Simulation summary

Si dangling bond (backed by two O and one Si) with added CH3 near the interface of SiO2 on Si0.75Ge0.25(110) strained to Si, distance from interface 1 into the amorphous SiO2: 1.4 Å; HSE06 hybrid DFT (remark: one site in one model; the site was built around H, so may be tight; a lower structure may be missing; not checked against measurements); binding energy (positive if bound) relative to a free CH3 radical (charge 0 before and after) 3.17 eV; binding energy (positive if bound) relative to a free CH3 radical (Fermi level at the VBM of Si0.75Ge0.25) 2.82 eV; binding energy (positive if bound) relative to a free CH3 radical (Fermi level at mid-gap of Si0.75Ge0.25) 3.17 eV; binding energy (positive if bound) relative to a free CH3 radical (Fermi level at the CBM of Si0.75Ge0.25) 3.17 eV
cleavage of adsorbed SiHCl3 to adsorbed SiCl3 plus adsorbed H on Ru/Si-terminated CsCl-type RuSi(110) precovered to 3.1 PF3 per nm², periodic surface cell of 0.97 square nanometres; rev-vdW-DF2 (remark: this method missed its lab check on clean surfaces' barriers; the clean surface's value is doubtful); energy of the transition state less that on the clean surface, both relative to the gas 0.21 eV
amorphous In-Ga oxide (In:Ga = 1:2), Ga atom (bonded to 5 O; 2.72 Å from the defect) at an O vacancy holding two H (charge +2; as one H on metal and a hydroxyl; the missing O was bonded to 2 In and 1 Ga; nearest metals Ga at 1.9 Å, In at 2.3 Å, In at 2.4 Å, In at 3.4 Å and Ga at 3.5 Å); r2SCAN meta-GGA (remark: such values missed their lab check; a learned potential made the glass; includes a lasting rearrangement of the glass); quadrupole coupling C_Q of ⁷¹Ga 24.6 MHz; field-gradient asymmetry η 0.07
aqueous [Sn(CH2N5)(CH3N5)(OH)], distorted trigonal pyramidal, singlet, ligand bound by 2 ring N, protonated at ring N; ligand, in any protonation state: 5-aminotetrazolate; ωB97M-V/SMD//B3LYP-D4 with no outer waters; HOMO energy -8.755 eV; LUMO energy (may be a diffuse state) 0.660 eV; continuum solvation energy -152.5 kJ/mol; dipole moment 18.86 D
α-cristobalite SiO2(101) with 4.9 single silanols per nm², band of the bend of OH bonded to Si (mixed with the motion of the slab's own bonds; the lower in wavenumber of 2 such; 2 modes per cell) at the reacting site after the step O-SiMe3* + ZrCl4 → O-ZrCl3* + SiMe3Cl (earlier: SiMe3(NMe2) binds at O-H and loses NMe2 as HNMe2), 1.6 nm² cell; rev-vdW-DF2 (remark: not checked against measurements; the product may have lower forms; less sure, as it couples to atoms that were held); infrared intensity (per cell, field normal to the surface) 98 km/mol
(111) BaF2, reaction Ba* + 2 F* + 2 HCl(g) → Ba vacancy + BaCl2(g) + 2 HF(g) at a top Ba atom (originally bonded to 7 F), in-plane supercell area: 1.48 nm2; ωB97M-V//r²SCAN+rVV10 (remark: r2SCAN+rVV10 missed its lab check on which materials etch); overall reaction energy per atom removed 5.64 eV
Si dangling bond (backed by three O) with Sb in place of the Si near the interface of nitrided SiO2 on Si(001), distance from interface 1 into the amorphous SiO2: 5.9 Å; HSE06 hybrid DFT (remark: one site in one model); net spin moment (charge state 0) 0.00 μB; length of the Sb atom's shortest bond, to O (charge state 0) 1.947 Å; intrinsic atomic orbital (IAO) charge of the Sb atom (charge state 0) 1.55 e
wurtzite Al0.67Sc0.33N co-doped with Mg (4.17% of cation sites) and Hf (4.17% of cation sites), unstressed, one Al28Sc16Hf2Mg2N48 SQS, uniform polarity inversion across the flat-layer hexagonal state; DFT-LDA (remark: not checked against measurements; probably an upper bound); switching barrier 22.1 meV per formula unit
AlH(CH3)2/CoAl(110) adsorption system (Al/Co-terminated, 6.6 CH3/nm² preadsorbed), periodic surface cell of 0.91 square nanometres; RPBE//rev-vdW-DF2 (remark: the same calculation in rev-vdW-DF2 missed its lab check on clean surfaces; the layer rearranges into a higher form than its reference, and a lower one may exist; an adsorbed state may be short-lived; it may split as it lands); change in adsorption energy from the clean surface (positive if weaker) 1.41 eV
bare Co(0001), surface Co atom (bonded to 9 Co, and to S of the adsorbate; 0.1 Å above the adsorbate-free surface's top heavy atom; one of 3 alike) beside reacted COS (split into CO (on Co) and S (on Co)), coverage 1.19 per nm²; r²SCAN ΔSCF on r²SCAN+rVV10 geometries (remark: its lab check passed, but had no case like this; its calibration, in a metal, may not carry over; other products may be lower; about the mean of a spin-split line); core-level Co 2p3/2 binding energy (from the Fermi level, calibrated to one measured line) 778.33 eV
rutile GeO2 (No. 136), oxygen vacancy complexed with an arsenic-for-germanium substitution (VO–AsGe), charge 0, spin 1/2, about Cs symmetry, nucleus: O with 2 Ge at 1.84 to 1.85 Å and 1 As at 2.00 Å, 3.49 Å from the atom with the most spin, mean of 2 alike; HSE06 hybrid DFT (remark: this charge is never the stable one); net p spin on the atom (in its PAW sphere) 0.013 electrons
amorphous 2:1:1 indium-gallium-zinc oxide, O atom (neighbours Ga at 1.82 Å (which has 4 O), In at 2.07 Å (5 O), In at 2.17 Å (5 O)), defect-free, melt-quenched sample 5, broadened by 1 eV, energy scale aligned to the experimental peak of ZnO; r²SCAN with half a core hole (remark: such values missed their lab check; a learned potential made the glass); onset of the O K-edge absorption (where the cross-section reaches 0.25 Mb) 531.98 eV; centroid of the O K-edge absorption (over 528 to 548 eV) 538.85 eV; peak energy of the O K-edge absorption (1st of 2 peaks) 536.6 eV; peak energy of the O K-edge absorption (2nd of 2 peaks) 546.5 eV
pristine molybdenum (110) substrate, N atom (in C4H11NSi; bonded to 2 C and Si, and to Mo of the surface) of reacted SiH3(NEt2) (split into C4H11NSi (on Mo) and 2 × H (on Mo)), adsorbate coverage of 0.89 per nm²; r²SCAN on r²SCAN+rVV10 geometries (remark: other products may be lower); Bader charge of N (ground state) -1.46 e; Bader charge of N (with the core hole, counting its charge) -1.32 e; adsorbate's gain of Bader electrons with the core hole (which overstates the charge transfer) 0.68
aqueous cleavage of the Si-O bond of Si(C6H5)(OH)2-OSiH3 (a cluster model of a low-k film or a silane's monolayer) by HF with H3O⁺, associative reaction path, 1 M etchant as a preformed complex, 3 added explicit waters; ωB97M-V/SMD//B3LYP-D4 (remark: this method missed its lab check); Gibbs energy of the reactant complex relative to the separated reactants (25 °C) 18.5 kJ/mol; Gibbs energy of the first transition state relative to the separated reactants (Si-F forms and 2 H transfers, 25 °C) 53.4 kJ/mol; Gibbs energy of the first intermediate relative to the separated reactants (adduct, 25 °C) 19.9 kJ/mol; Gibbs energy of the second transition state relative to the separated reactants (H transfer, 25 °C) 40.4 kJ/mol; Gibbs energy of the second intermediate relative to the separated reactants (adduct, 25 °C) 34.7 kJ/mol; Gibbs energy of the third transition state relative to the separated reactants (H transfer, 25 °C) 38.3 kJ/mol
Ti(CH3)Cl3 adsorbed on the Al-terminated Al3Ti(110) surface pre-covered by 10.0 Cl nm⁻², periodic surface cell of 1.4 square nanometres; r²SCAN+rVV10//rev-vdW-DF2 (remark: the same calculation in rev-vdW-DF2 missed its lab check on clean surfaces; the surface itself rearranges; an adsorbed state may be short-lived; the layer has a lower arrangement that the search missed; may include a further rebuilding of the surface); adsorption energy (negative if bound) -0.44 eV
GaN (No. 186), (10-10) cleavage through a layer of interstitial O, wurtzite, 1.51 O atoms/nm² (1 per 4 primitive surface cells), charge-neutral supercell, cleaved across an interlayer spacing of 1.84 Å, both faces terminated by Ga and N; r2SCAN meta-GGA; rigid separation energy (at a rigid opening of 0.25 Å) 0.468 J/m²; rigid separation energy (at a rigid opening of 0.45 Å) 1.132 J/m²; rigid separation energy (at a rigid opening of 0.65 Å) 1.812 J/m²; rigid separation energy (at a rigid opening of 0.9 Å) 2.546 J/m²; rigid separation energy (at a rigid opening of 1.4 Å) 3.510 J/m²; rigid separation energy (at a rigid opening of 2.2 Å) 4.132 J/m²